DFT results

## Cu2NiSiS4 in Fmm2
r2SCAN meta-GGA results
shear modulus: 37.0 GPa
Young's modulus: 97.3 GPa
Poisson ratio: 0.31
density: 4.08 g/cm³
hydrostatic bulk modulus: 87.3 GPa
universal anisotropy index: 0.91

## La21Fe8Sn7C12 in No. 225
r2SCAN meta-GGA results
remark: metallic, and in good metals electrons carry most of the heat
bulk over shear modulus: 1.55
longitudinal sound speed: 4.29 km/s
transverse sound speed: 2.53 km/s
mean sound speed: 2.80 km/s
Debye temperature: 291 K
minimum lattice thermal conductivity: 0.63 W/(m K)